Simulation summary

According to DFT (r2SCAN), CrHfSi (Pnma, #62) has a max. atomic moment of 2.52 μB, a net magnetization of 0.00 T, an absolute value of the spin polarization at EF of 0.00 % and a ferromagnetic stabilization energy relative to the lowest competing magnetic order of -220 meV per magnetic atom.